Relaxed structures from a DFT study of Mn substituting for Si at the coincidence interface of tetragonal MoSi2(110) with Si-terminated 3C-SiC(111)

They can include metastable forms and reference structures, such as a clean host or a free molecule. Learned potentials proposed many of the starting structures, and made any amorphous part.

A periodic cell (C36MnMo24Si83, net moment 2.8 μB), relaxed in r2SCAN with the first 30 atoms held:
144
Lattice="9.0347 0 0 4.4959 7.8367 0 -0.4958 0.0552 24.0466" pbc="T T T"
Si 1.462 2.623 20.817
Si 4.448 2.596 20.824
Si 2.939 5.212 20.77
Si 4.48 7.847 20.835
Si 7.48 7.832 20.814
Si 10.461 7.825 20.773
Si 7.458 2.603 20.939
Si 5.952 5.205 20.933
Si 8.965 5.215 20.911
C 11.989 6.964 21.324
C 2.941 1.724 21.387
C 5.919 1.68 21.503
C 4.384 4.33 21.497
C 7.455 4.339 21.492
C 10.521 4.354 21.494
C 8.992 6.992 21.493
C 9.02 1.738 21.565
C 5.98 6.989 21.563
Si 11.907 6.914 23.203
Si 2.877 1.684 23.277
Si 9.576 2.962 23.502
Mo 2.838 4.301 23.549
Si 7.32 6.858 23.499
Mo 5.127 0.347 23.55
Mo 0.604 0.367 23.583
Si 7.329 1.659 23.645
Si 5.136 2.99 23.623
Si 5.071 5.556 23.643
Mo 7.377 4.29 23.733
Si 9.638 5.598 23.667
Si 2.205 0.93 1.707
Si 2.233 3.548 1.734
Si 4.481 7.481 1.709
Si 8.987 7.487 1.735
Si 6.723 0.907 1.77
Mo 4.469 2.241 1.78
Mo 8.994 2.246 1.811
Si 6.738 3.554 1.827
Si 4.435 4.859 1.77
Si 8.987 4.857 1.825
Mo 6.724 6.165 1.812
Mo 11.247 6.165 1.81
Mo 1.092 0.265 4.044
Mo 5.607 0.266 4.042
Si 3.353 1.573 4.014
Si 7.878 1.575 4.033
Si 5.583 2.864 4.025
Si 10.111 2.869 4.033
Mo 3.339 4.179 4.042
Si 5.607 5.498 4.032
Si 10.132 5.5 4.028
Si 7.841 6.791 4.033
Si 12.36 6.791 4.035
Mo 7.859 4.183 4.068
Si 2.206 0.886 6.291
Si 6.727 0.889 6.307
Mo 4.478 2.197 6.28
Mo 8.993 2.201 6.307
Si 2.216 3.513 6.293
Si 6.742 3.516 6.299
Si 4.453 4.807 6.288
Si 8.977 4.81 6.323
Mo 6.724 6.12 6.308
Mo 11.237 6.125 6.289
Si 4.473 7.431 6.292
Si 8.984 7.427 6.294
Mo 5.613 0.225 8.534
Si 3.357 1.519 8.514
Si 5.604 2.845 8.537
Mo 3.328 4.13 8.503
Mo 1.072 0.231 8.57
Si 7.879 1.532 8.575
Si 10.103 2.818 8.61
Mo 7.869 4.124 8.594
Si 5.605 5.458 8.551
Si 10.118 5.464 8.6
Si 12.362 6.74 8.564
Si 7.876 6.756 8.629
Mo 4.481 2.217 10.648
Si 2.314 0.853 10.705
Si 4.464 4.762 10.726
Mo 11.306 6.037 10.728
Si 6.646 0.81 10.763
Si 2.271 3.467 10.833
Mo 6.663 6.049 10.766
Si 4.467 7.347 10.85
Si 6.695 3.471 10.855
Si 9.023 4.779 10.869
Mo 9.021 2.14 10.951
Mn 8.969 7.315 11.266
Si 4.474 2.641 13.142
Si 6.048 0.075 13.241
Si 2.933 5.294 13.167
Si 6.024 5.299 13.199
Si 2.926 0.038 13.254
Si -0.013 0.088 13.304
Si 1.416 2.666 13.257
Si 7.528 2.692 13.274
Si 8.982 5.232 13.264
C 4.475 4.409 13.804
C 8.991 7.023 13.802
C 2.948 1.785 13.852
C 6.006 1.808 13.883
C 7.486 4.414 13.95
C 10.497 4.402 13.909
C 5.958 7.021 13.944
C 12.016 7.028 13.902
C 8.992 1.8 13.99
Si 2.957 1.777 15.75
Si 4.474 4.393 15.729
Si 5.995 1.789 15.777
Si 7.481 4.389 15.814
Si 10.487 4.382 15.786
Si 5.964 7.007 15.818
Si 8.977 7.006 15.765
Si 12.002 7.01 15.796
Si 8.992 1.785 15.857
C 1.474 0.909 16.442
C 4.472 0.909 16.378
C 7.485 0.906 16.449
C 2.97 3.511 16.385
C 5.971 3.523 16.431
C 4.464 6.12 16.421
C 7.48 6.131 16.433
C 10.479 6.13 16.391
C 8.983 3.525 16.468
Si 1.469 0.892 18.315
Si 4.469 0.887 18.279
Si 7.484 0.888 18.328
Si 2.961 3.496 18.279
Si 5.971 3.502 18.338
Si 4.46 6.109 18.311
Si 7.468 6.101 18.338
Si 10.469 6.108 18.29
Si 8.967 3.505 18.354
C 1.449 2.633 18.94
C 4.462 2.622 18.931
C 2.945 5.233 18.892
C 7.466 7.841 18.935
C 10.464 7.847 18.899
C 4.468 7.856 18.946
C 7.469 2.609 19.006
C 5.949 5.243 18.996
C 8.981 5.244 18.989

A periodic cell (C36MnMo24Si83, net moment 3.3 μB), relaxed in r2SCAN with the first 30 atoms held:
144
Lattice="9.0347 0 0 4.4959 7.8367 0 -0.4958 0.0552 24.0466" pbc="T T T"
Si 1.462 2.623 20.817
Si 4.448 2.596 20.824
Si 2.939 5.212 20.77
Si 4.48 7.847 20.835
Si 7.48 7.832 20.814
Si 10.461 7.825 20.773
Si 7.458 2.603 20.939
Si 5.952 5.205 20.933
Si 8.965 5.215 20.911
C 11.989 6.964 21.324
C 2.941 1.724 21.387
C 5.919 1.68 21.503
C 4.384 4.33 21.497
C 7.455 4.339 21.492
C 10.521 4.354 21.494
C 8.992 6.992 21.493
C 9.02 1.738 21.565
C 5.98 6.989 21.563
Si 11.907 6.914 23.203
Si 2.877 1.684 23.277
Si 9.576 2.962 23.502
Mo 2.838 4.301 23.549
Si 7.32 6.858 23.499
Mo 5.127 0.347 23.55
Mo 0.604 0.367 23.583
Si 7.329 1.659 23.645
Si 5.136 2.99 23.623
Si 5.071 5.556 23.643
Mo 7.377 4.29 23.733
Si 9.638 5.598 23.667
Si 2.207 0.962 1.703
Si 2.234 3.581 1.735
Si 4.483 7.512 1.709
Si 8.988 7.519 1.734
Si 6.725 0.941 1.77
Mo 4.471 2.273 1.777
Mo 8.997 2.277 1.808
Si 6.737 3.586 1.827
Si 4.436 4.891 1.768
Si 8.988 4.89 1.823
Mo 6.727 6.196 1.807
Mo 11.25 6.199 1.804
Mo 1.095 0.326 4.037
Mo 5.611 0.328 4.034
Si 3.356 1.636 4.014
Si 7.88 1.638 4.03
Si 5.588 2.929 4.024
Si 10.115 2.932 4.03
Mo 3.342 4.241 4.036
Si 5.606 5.558 4.026
Si 10.134 5.561 4.026
Si 7.844 6.853 4.027
Si 12.365 6.853 4.031
Mo 7.862 4.245 4.061
Si 2.203 0.979 6.28
Si 6.737 0.987 6.29
Mo 4.48 2.292 6.274
Mo 8.995 2.295 6.298
Si 2.219 3.605 6.295
Si 6.746 3.607 6.31
Si 4.46 4.899 6.293
Si 8.982 4.901 6.318
Mo 6.725 6.212 6.291
Mo 11.244 6.214 6.279
Si 4.471 7.521 6.293
Si 8.991 7.52 6.28
Mo 1.079 0.338 8.543
Mo 5.621 0.334 8.503
Si 3.345 1.649 8.493
Mo 3.324 4.263 8.512
Si 7.849 6.877 8.545
Si 7.883 1.667 8.589
Si 10.107 2.934 8.615
Si 5.625 2.971 8.558
Mo 7.883 4.271 8.563
Si 5.619 5.566 8.572
Si 10.131 5.567 8.598
Si 12.361 6.864 8.576
Mo 4.465 2.313 10.614
Si 2.268 0.992 10.736
Si 6.686 1.005 10.744
Si 4.496 4.898 10.73
Si 8.989 7.564 10.74
Si 2.254 3.593 10.839
Mo 11.248 6.213 10.756
Mo 6.721 6.295 10.773
Mo 9.058 2.221 10.909
Si 4.468 7.481 10.871
Mn 6.756 3.62 11.049
Si 8.981 4.935 10.956
Si 4.469 2.564 13.132
Si 1.413 2.602 13.246
Si 2.919 5.22 13.203
Si 6.001 5.242 13.232
Si 7.409 7.731 13.193
Si 10.488 7.765 13.213
Si 7.503 2.596 13.299
Si 8.976 5.164 13.299
Si 4.462 7.841 13.338
C 2.939 1.683 13.802
C 4.459 4.332 13.823
C 5.98 1.689 13.864
C 10.489 4.322 13.932
C 8.958 6.928 13.864
C 11.994 6.949 13.924
C 8.983 1.727 13.981
C 7.465 4.331 13.956
C 5.933 6.949 13.973
Si 2.947 1.707 15.723
Si 4.457 4.333 15.742
Si 5.973 1.711 15.768
Si 7.458 4.329 15.824
Si 10.478 4.325 15.798
Si 5.948 6.948 15.835
Si 8.958 6.94 15.77
Si 11.985 6.947 15.813
Si 8.981 1.729 15.85
C 4.453 0.849 16.385
C 1.462 0.858 16.439
C 7.474 0.852 16.448
C 2.958 3.445 16.385
C 5.954 3.454 16.43
C 4.449 6.062 16.438
C 10.465 6.072 16.411
C 8.968 3.471 16.469
C 7.461 6.071 16.451
Si 1.462 0.862 18.312
Si 4.459 0.854 18.278
Si 7.477 0.856 18.327
Si 2.954 3.459 18.278
Si 5.961 3.465 18.337
Si 4.451 6.075 18.319
Si 7.458 6.066 18.345
Si 10.462 6.075 18.296
Si 8.959 3.473 18.355
C 1.441 2.604 18.942
C 4.454 2.591 18.936
C 2.938 5.2 18.898
C 4.462 7.829 18.948
C 7.458 7.812 18.94
C 10.457 7.819 18.902
C 7.463 2.58 19.008
C 5.94 5.21 19.002
C 8.974 5.215 18.995

A periodic cell (C36MnMo24Si83, net moment 2.8 μB), relaxed in r2SCAN with the first 30 atoms held:
144
Lattice="9.0347 0 0 4.4959 7.8367 0 -0.4958 0.0552 24.0466" pbc="T T T"
Si 1.462 2.623 20.817
Si 4.448 2.596 20.824
Si 2.939 5.212 20.77
Si 4.48 7.847 20.835
Si 7.48 7.832 20.814
Si 10.461 7.825 20.773
Si 7.458 2.603 20.939
Si 5.952 5.205 20.933
Si 8.965 5.215 20.911
C 11.989 6.964 21.324
C 2.941 1.724 21.387
C 5.919 1.68 21.503
C 4.384 4.33 21.497
C 7.455 4.339 21.492
C 10.521 4.354 21.494
C 8.992 6.992 21.493
C 9.02 1.738 21.565
C 5.98 6.989 21.563
Si 11.907 6.914 23.203
Si 2.877 1.684 23.277
Si 9.576 2.962 23.502
Mo 2.838 4.301 23.549
Si 7.32 6.858 23.499
Mo 5.127 0.347 23.55
Mo 0.604 0.367 23.583
Si 7.329 1.659 23.645
Si 5.136 2.99 23.623
Si 5.071 5.556 23.643
Mo 7.377 4.29 23.733
Si 9.638 5.598 23.667
Si 2.198 0.962 1.705
Si 2.224 3.582 1.734
Si 4.474 7.513 1.709
Si 8.978 7.52 1.732
Si 6.715 0.942 1.769
Mo 4.461 2.274 1.777
Mo 8.987 2.278 1.808
Si 6.728 3.587 1.826
Si 4.426 4.893 1.768
Si 8.979 4.891 1.823
Mo 6.717 6.196 1.807
Mo 11.239 6.2 1.805
Mo 1.077 0.328 4.036
Mo 5.592 0.33 4.034
Si 3.337 1.637 4.011
Si 7.863 1.639 4.027
Si 5.567 2.93 4.027
Si 10.097 2.933 4.03
Mo 3.324 4.243 4.036
Si 5.59 5.561 4.025
Si 10.116 5.564 4.024
Si 7.825 6.856 4.028
Si 12.347 6.856 4.033
Mo 7.843 4.247 4.061
Si 2.184 0.985 6.286
Si 6.707 0.987 6.283
Mo 4.449 2.296 6.277
Mo 8.97 2.295 6.294
Si 2.193 3.605 6.296
Si 6.724 3.612 6.302
Si 4.431 4.904 6.284
Si 8.955 4.903 6.314
Mo 6.698 6.216 6.292
Mo 11.213 6.216 6.279
Si 4.446 7.526 6.301
Si 8.959 7.526 6.288
Mo 1.041 0.335 8.535
Mo 5.584 0.345 8.507
Si 5.577 2.967 8.515
Mo 3.293 4.275 8.509
Si 3.283 1.643 8.555
Si 7.85 1.663 8.565
Si 10.068 2.928 8.614
Mo 7.834 4.265 8.576
Si 5.574 5.572 8.558
Si 10.089 5.579 8.597
Si 7.794 6.881 8.568
Si 12.326 6.874 8.566
Mo 4.462 2.358 10.617
Si 6.65 1.01 10.74
Si 4.421 4.921 10.742
Si 8.917 7.574 10.717
Si 2.199 3.625 10.777
Si 6.668 3.618 10.848
Mo 6.658 6.201 10.795
Mo 11.212 6.246 10.755
Si 4.459 7.543 10.834
Mo 8.924 2.299 10.885
Si 8.947 4.955 10.964
Mn 2.226 1.027 11.053
Si 4.487 2.579 13.13
Si 2.935 5.229 13.188
Si 6.035 5.238 13.227
Si 7.447 7.727 13.25
Si 10.513 7.769 13.199
Si 1.41 2.591 13.252
Si 7.54 2.622 13.26
Si 8.98 5.161 13.295
Si 4.502 7.845 13.348
C 2.959 1.693 13.808
C 6.008 1.705 13.827
C 4.48 4.341 13.809
C 10.508 4.321 13.91
C 8.993 6.927 13.871
C 12.022 6.956 13.908
C 8.998 1.726 13.999
C 7.485 4.331 13.971
C 5.963 6.94 13.997
Si 2.962 1.71 15.736
Si 5.995 1.72 15.749
Si 4.477 4.337 15.736
Si 7.48 4.331 15.824
Si 10.495 4.324 15.789
Si 5.97 6.943 15.85
Si 8.979 6.94 15.774
Si 12.005 6.952 15.807
Si 8.996 1.731 15.859
C 1.479 0.858 16.446
C 4.475 0.853 16.376
C 7.485 0.854 16.445
C 2.974 3.449 16.381
C 5.97 3.458 16.424
C 4.464 6.063 16.439
C 10.486 6.071 16.403
C 8.988 3.473 16.472
C 7.484 6.07 16.46
Si 1.472 0.862 18.317
Si 4.47 0.856 18.276
Si 7.484 0.858 18.325
Si 2.963 3.461 18.278
Si 5.97 3.466 18.334
Si 4.46 6.076 18.32
Si 7.47 6.066 18.348
Si 10.473 6.075 18.294
Si 8.97 3.474 18.355
C 1.451 2.605 18.942
C 4.463 2.592 18.934
C 2.946 5.2 18.898
C 4.469 7.83 18.947
C 7.468 7.813 18.939
C 10.465 7.819 18.9
C 7.471 2.581 19.006
C 5.949 5.211 19
C 8.984 5.215 18.997

A periodic cell (C36MnMo24Si83, net moment 3 μB), relaxed in r2SCAN with the first 30 atoms held:
144
Lattice="9.0347 0 0 4.4959 7.8367 0 -0.4958 0.0552 24.0466" pbc="T T T"
Si 1.462 2.623 20.817
Si 4.448 2.596 20.824
Si 2.939 5.212 20.77
Si 4.48 7.847 20.835
Si 7.48 7.832 20.814
Si 10.461 7.825 20.773
Si 7.458 2.603 20.939
Si 5.952 5.205 20.933
Si 8.965 5.215 20.911
C 11.989 6.964 21.324
C 2.941 1.724 21.387
C 5.919 1.68 21.503
C 4.384 4.33 21.497
C 7.455 4.339 21.492
C 10.521 4.354 21.494
C 8.992 6.992 21.493
C 9.02 1.738 21.565
C 5.98 6.989 21.563
Si 11.907 6.914 23.203
Si 2.877 1.684 23.277
Si 9.576 2.962 23.502
Mo 2.838 4.301 23.549
Si 7.32 6.858 23.499
Mo 5.127 0.347 23.55
Mo 0.604 0.367 23.583
Si 7.329 1.659 23.645
Si 5.136 2.99 23.623
Si 5.071 5.556 23.643
Mo 7.377 4.29 23.733
Si 9.638 5.598 23.667
Si 2.209 0.944 1.707
Si 2.238 3.563 1.737
Si 4.486 7.495 1.711
Si 8.991 7.501 1.735
Si 6.728 0.922 1.77
Mo 4.475 2.256 1.781
Mo 9 2.26 1.811
Si 6.742 3.568 1.828
Si 4.439 4.873 1.771
Si 8.991 4.872 1.825
Mo 6.729 6.179 1.812
Mo 11.253 6.181 1.809
Mo 1.101 0.292 4.043
Mo 5.618 0.294 4.041
Si 3.363 1.603 4.014
Si 7.889 1.604 4.03
Si 5.594 2.895 4.028
Si 10.123 2.899 4.034
Mo 3.35 4.207 4.045
Si 5.614 5.524 4.033
Si 10.144 5.527 4.028
Si 7.848 6.818 4.036
Si 12.373 6.818 4.037
Mo 7.869 4.211 4.068
Si 2.214 0.928 6.282
Si 6.747 0.934 6.286
Mo 4.487 2.244 6.281
Mo 9.005 2.244 6.303
Si 2.234 3.556 6.311
Si 6.756 3.562 6.314
Si 4.471 4.852 6.309
Si 8.992 4.851 6.313
Mo 6.734 6.16 6.309
Mo 11.255 6.16 6.292
Si 4.484 7.467 6.306
Si 9.001 7.47 6.283
Mo 5.634 0.276 8.502
Si 3.353 1.573 8.498
Si 5.616 2.914 8.539
Mo 3.348 4.189 8.54
Mo 1.09 0.284 8.565
Si 7.896 1.587 8.561
Si 10.116 2.875 8.611
Mo 7.898 4.188 8.595
Si 10.145 5.51 8.595
Si 7.856 6.8 8.552
Si 12.385 6.782 8.594
Si 5.602 5.498 8.654
Mo 4.499 2.202 10.611
Si 6.704 0.915 10.74
Si 9.005 7.485 10.728
Si 2.285 0.912 10.757
Si 2.274 3.537 10.81
Si 6.717 3.512 10.804
Mo 6.764 6.194 10.792
Mo 11.238 6.187 10.753
Mo 9.035 2.195 10.919
Si 9.01 4.897 10.944
Si 4.472 7.407 10.861
Mn 4.485 4.794 11.209
Si 4.457 2.566 13.119
Si 1.397 2.633 13.249
Si 2.878 5.282 13.211
Si 6.018 5.295 13.238
Si 7.397 7.774 13.194
Si 10.49 7.802 13.184
Si -0.043 0.065 13.34
Si 7.516 2.651 13.269
Si 8.96 5.196 13.279
C 2.927 1.721 13.808
C 5.991 1.735 13.828
C 4.45 4.362 13.77
C 8.955 6.968 13.836
C 10.472 4.357 13.931
C 11.988 7 13.928
C 8.976 1.777 14.009
C 7.457 4.367 13.954
C 5.923 6.995 13.974
Si 2.944 1.735 15.725
Si 4.455 4.36 15.728
Si 5.979 1.743 15.75
Si 7.461 4.359 15.818
Si 10.47 4.353 15.797
Si 5.945 6.98 15.833
Si 8.957 6.97 15.757
Si 11.98 6.983 15.81
Si 8.978 1.763 15.864
C 1.461 0.886 16.445
C 4.457 0.878 16.37
C 2.956 3.474 16.375
C 5.951 3.483 16.415
C 4.446 6.087 16.425
C 7.46 6.1 16.442
C 10.461 6.101 16.404
C 7.47 0.882 16.45
C 8.965 3.503 16.478
Si 1.462 0.877 18.315
Si 4.461 0.87 18.272
Si 7.474 0.873 18.327
Si 2.954 3.476 18.275
Si 5.959 3.481 18.331
Si 4.449 6.089 18.314
Si 7.458 6.083 18.34
Si 10.46 6.092 18.293
Si 8.957 3.492 18.359
C 1.441 2.619 18.941
C 4.454 2.605 18.931
C 2.936 5.215 18.895
C 4.461 7.841 18.944
C 7.459 7.827 18.936
C 10.456 7.833 18.901
C 7.46 2.595 19.007
C 5.94 5.224 18.996
C 8.972 5.231 18.995

A periodic cell (C36MnMo24Si83, net moment 1.6 μB), relaxed in r2SCAN with the first 30 atoms held:
144
Lattice="9.0347 0 0 4.4959 7.8367 0 -0.4958 0.0552 24.0466" pbc="T T T"
Si 1.462 2.623 20.817
Si 4.448 2.596 20.824
Si 2.939 5.212 20.77
Si 4.48 7.847 20.835
Si 7.48 7.832 20.814
Si 10.461 7.825 20.773
Si 7.458 2.603 20.939
Si 5.952 5.205 20.933
Si 8.965 5.215 20.911
C 11.989 6.964 21.324
C 2.941 1.724 21.387
C 5.919 1.68 21.503
C 4.384 4.33 21.497
C 7.455 4.339 21.492
C 10.521 4.354 21.494
C 8.992 6.992 21.493
C 9.02 1.738 21.565
C 5.98 6.989 21.563
Si 11.907 6.914 23.203
Si 2.877 1.684 23.277
Si 9.576 2.962 23.502
Mo 2.838 4.301 23.549
Si 7.32 6.858 23.499
Mo 5.127 0.347 23.55
Mo 0.604 0.367 23.583
Si 7.329 1.659 23.645
Si 5.136 2.99 23.623
Si 5.071 5.556 23.643
Mo 7.377 4.29 23.733
Si 9.638 5.598 23.667
Si 2.205 0.974 1.7
Si 2.232 3.593 1.733
Si 4.48 7.523 1.708
Si 8.985 7.531 1.731
Si 6.722 0.953 1.767
Mo 4.469 2.286 1.774
Mo 8.995 2.29 1.805
Si 6.735 3.598 1.826
Si 4.434 4.904 1.765
Si 8.986 4.902 1.821
Mo 6.726 6.207 1.804
Mo 11.247 6.212 1.8
Mo 1.091 0.35 4.027
Mo 5.606 0.351 4.03
Si 3.352 1.659 4.007
Si 7.876 1.66 4.025
Si 5.584 2.953 4.02
Si 10.111 2.956 4.025
Mo 3.339 4.265 4.031
Si 5.603 5.583 4.024
Si 10.13 5.585 4.024
Si 7.84 6.877 4.024
Si 12.359 6.876 4.025
Mo 7.858 4.269 4.056
Si 2.203 1.015 6.271
Si 6.728 1.017 6.284
Mo 4.476 2.329 6.262
Mo 8.986 2.336 6.286
Si 2.215 3.641 6.287
Si 6.743 3.645 6.301
Si 4.454 4.937 6.286
Si 8.974 4.937 6.315
Mo 6.722 6.242 6.284
Mo 11.235 6.249 6.277
Si 4.462 7.555 6.28
Si 8.983 7.555 6.282
Mo 1.089 0.389 8.476
Mo 5.599 0.386 8.504
Si 3.327 1.69 8.489
Si 5.608 3.01 8.52
Mo 3.323 4.304 8.502
Si 7.886 1.682 8.566
Si 10.096 2.996 8.594
Mo 7.864 4.313 8.593
Si 5.589 5.643 8.566
Si 10.129 5.624 8.602
Si 7.838 6.909 8.569
Si 12.366 6.916 8.582
Mo 4.463 2.37 10.6
Si 2.2 1.042 10.72
Si 6.697 1.054 10.74
Si 4.457 4.97 10.737
Mo 9.008 2.341 10.847
Si 2.251 3.649 10.822
Si 6.685 3.645 10.85
Mo 6.689 6.315 10.811
Mo 11.264 6.289 10.774
Si 8.974 7.642 10.79
Si 8.979 5.006 10.962
Mn 4.455 7.609 10.954
Si 4.454 2.538 13.122
Si 1.379 2.551 13.237
Si 2.911 5.199 13.223
Si 6.012 5.221 13.246
Si 7.398 7.692 13.219
Si 10.488 7.728 13.229
Si 7.523 2.585 13.275
Si 8.966 5.143 13.309
Si 4.443 7.779 13.343
C 2.928 1.655 13.793
C 5.984 1.676 13.824
C 4.462 4.306 13.807
C 10.479 4.283 13.92
C 8.955 6.903 13.885
C 8.97 1.68 13.997
C 7.466 4.303 13.963
C 5.933 6.91 14.014
C 11.973 6.907 13.969
Si 2.943 1.686 15.718
Si 4.46 4.314 15.739
Si 5.977 1.696 15.751
Si 7.465 4.31 15.826
Si 10.473 4.301 15.796
Si 8.956 6.918 15.784
Si 11.973 6.919 15.835
Si 8.976 1.701 15.854
Si 5.95 6.921 15.856
C 1.463 0.837 16.447
C 4.456 0.835 16.377
C 2.958 3.426 16.38
C 5.956 3.436 16.425
C 10.456 6.044 16.427
C 7.466 0.831 16.452
C 8.968 3.447 16.474
C 4.446 6.039 16.451
C 7.464 6.048 16.468
Si 4.46 0.845 18.274
Si 7.473 0.845 18.328
Si 1.463 0.85 18.314
Si 2.954 3.448 18.276
Si 5.961 3.453 18.334
Si 4.45 6.062 18.325
Si 10.457 6.059 18.304
Si 8.959 3.46 18.356
Si 7.46 6.052 18.352
C 1.442 2.594 18.944
C 4.454 2.581 18.936
C 2.936 5.188 18.903
C 4.461 7.819 18.95
C 7.46 7.802 18.942
C 10.455 7.808 18.905
C 7.461 2.57 19.011
C 5.94 5.199 19.006
C 8.972 5.201 19.005

A periodic cell (C36MnMo24Si83, net moment 3.2 μB), relaxed in r2SCAN with the first 30 atoms held:
144
Lattice="9.0347 0 0 4.4959 7.8367 0 -0.4958 0.0552 24.0466" pbc="T T T"
Si 1.462 2.623 20.817
Si 4.448 2.596 20.824
Si 2.939 5.212 20.77
Si 4.48 7.847 20.835
Si 7.48 7.832 20.814
Si 10.461 7.825 20.773
Si 7.458 2.603 20.939
Si 5.952 5.205 20.933
Si 8.965 5.215 20.911
C 11.989 6.964 21.324
C 2.941 1.724 21.387
C 5.919 1.68 21.503
C 4.384 4.33 21.497
C 7.455 4.339 21.492
C 10.521 4.354 21.494
C 8.992 6.992 21.493
C 9.02 1.738 21.565
C 5.98 6.989 21.563
Si 11.907 6.914 23.203
Si 2.877 1.684 23.277
Si 9.576 2.962 23.502
Mo 2.838 4.301 23.549
Si 7.32 6.858 23.499
Mo 5.127 0.347 23.55
Mo 0.604 0.367 23.583
Si 7.329 1.659 23.645
Si 5.136 2.99 23.623
Si 5.071 5.556 23.643
Mo 7.377 4.29 23.733
Si 9.638 5.598 23.667
Si 2.203 0.958 1.704
Si 2.23 3.577 1.734
Si 4.479 7.509 1.709
Si 8.984 7.516 1.733
Si 6.721 0.937 1.769
Mo 4.467 2.27 1.777
Mo 8.993 2.274 1.809
Si 6.734 3.583 1.827
Si 4.432 4.888 1.768
Si 8.984 4.886 1.823
Mo 6.723 6.193 1.808
Mo 11.245 6.196 1.805
Mo 1.087 0.32 4.037
Mo 5.604 0.321 4.035
Si 3.348 1.63 4.011
Si 7.875 1.632 4.03
Si 5.579 2.922 4.024
Si 10.107 2.926 4.032
Mo 3.335 4.235 4.037
Si 5.6 5.552 4.025
Si 10.128 5.555 4.026
Si 7.837 6.847 4.026
Si 12.357 6.846 4.032
Mo 7.855 4.239 4.063
Si 2.196 0.973 6.284
Si 6.724 0.975 6.286
Mo 4.468 2.283 6.271
Mo 8.986 2.285 6.303
Si 2.206 3.595 6.298
Si 6.739 3.601 6.302
Si 4.449 4.89 6.291
Si 8.974 4.892 6.321
Mo 6.717 6.204 6.292
Mo 11.232 6.203 6.284
Si 4.462 7.513 6.291
Si 8.979 7.511 6.281
Mo 1.069 0.31 8.55
Mo 5.602 0.334 8.5
Si 3.314 1.649 8.507
Si 5.609 2.947 8.518
Mo 3.328 4.248 8.499
Si 7.878 1.644 8.579
Si 10.09 2.93 8.646
Mo 7.852 4.255 8.582
Si 10.126 5.54 8.62
Si 5.593 5.561 8.559
Si 7.839 6.855 8.552
Si 12.345 6.859 8.566
Mo 4.474 2.305 10.607
Si 2.262 0.976 10.728
Si 6.672 0.993 10.742
Si 4.418 4.887 10.729
Mo 11.238 6.265 10.748
Si 8.977 7.554 10.742
Mo 6.7 6.219 10.788
Mo 8.951 2.22 10.901
Si 6.69 3.589 10.851
Si 4.462 7.467 10.884
Mn 2.182 3.607 11.022
Si 8.975 4.946 10.98
Si 4.465 2.571 13.128
Si 2.923 5.228 13.207
Si 6.013 5.253 13.226
Si 7.408 7.743 13.215
Si 10.492 7.777 13.196
Si 1.437 2.61 13.276
Si 7.503 2.64 13.264
Si 8.965 5.176 13.316
Si 4.462 7.846 13.327
C 2.952 1.687 13.833
C 5.993 1.71 13.831
C 4.471 4.339 13.817
C 10.486 4.339 13.943
C 8.964 6.944 13.864
C 11.993 6.96 13.916
C 8.985 1.744 13.951
C 7.464 4.345 13.97
C 5.93 6.958 13.981
Si 2.96 1.713 15.739
Si 4.469 4.34 15.74
Si 5.986 1.725 15.753
Si 8.988 1.741 15.836
Si 7.468 4.339 15.826
Si 10.485 4.334 15.81
Si 5.952 6.955 15.836
Si 8.965 6.951 15.773
Si 11.989 6.955 15.808
C 1.467 0.867 16.438
C 4.47 0.859 16.385
C 7.482 0.862 16.436
C 2.967 3.454 16.388
C 5.963 3.462 16.429
C 4.452 6.069 16.437
C 10.471 6.083 16.414
C 8.975 3.477 16.47
C 7.467 6.081 16.453
Si 1.465 0.867 18.312
Si 4.467 0.86 18.279
Si 7.482 0.863 18.321
Si 2.959 3.465 18.28
Si 5.965 3.469 18.337
Si 4.454 6.079 18.318
Si 7.462 6.072 18.345
Si 10.466 6.081 18.298
Si 8.963 3.476 18.355
C 1.445 2.608 18.942
C 4.459 2.595 18.937
C 2.941 5.204 18.899
C 4.465 7.833 18.946
C 7.463 7.818 18.937
C 10.463 7.824 18.902
C 7.466 2.584 19.008
C 5.944 5.214 19
C 8.977 5.219 18.995
